Compound & Symmetry & Functional & Theoretical E$_g$ [eV] \\
\hline
Hf$_3$Se$_4$Te$_2$ & P-3m1 & HSE06+D3(BJ) & 0.00 \\